- hexagonal YNbN2S [No. 187]: DFT (PBEsol) formation energy -1.50 eV per atom
- Pt3Se4Te2, two-dimensional (2D) nanosheet: DFT-LDA (remark: doubtful: it includes the strain energy of another functional's geometry) formation energy -0.25 eV per atom
- tetragonal CuAgIn2S4 [No. 115], 1/1 superlattice: MACE-MPA-0+D3(BJ) (machine-learned potential) formation energy -0.51 eV per atom
- Nb2Mo4IrPt [Pm]: PW91 (remark: doubtful: it includes the strain energy of another functional's geometry) formation energy -0.22 eV per atom
- SiC3 [P-4m2]: PET-MAD-S 1.6 (machine-learned potential) formation energy 0.38 eV per atom
- trigonal ordered Ba0.5Sr0.5Mg2Bi2 [No. 164], 2/2 superlattice: DFT-LDA (remark: doubtful: it includes the strain energy of another functional's geometry) formation energy -0.66 eV per atom
- trigonal ordered Cd0.25Zn0.75Se0.25S0.25Te0.5 [No. 156], 1/1 superlattice: optB86b-vdW formation energy -0.49 eV per atom
- monoclinic NbMoS4 [No. 8]: optB88-vdW (remark: doubtful: it includes the strain energy of another functional's geometry) formation energy -1.12 eV per atom
- chalcopyrite magnesium germanium arsenide: MACE-MPA-0 (machine-learned potential) formation energy -0.27 eV per atom
- tetragonal HfVO4 [No. 119]: DFT (PBEsol) formation energy -2.96 eV per atom
- hexagonal NbMoSe4 [No. 187]: DFT (r2SCAN) (remark: doubtful: it includes the strain energy of another functional's geometry) formation energy -0.84 eV per atom
- orthorhombic NaAgAu2O2 [No. 67], 1/1 superlattice: DFT (PBEsol) (remark: doubtful) formation energy -0.39 eV per atom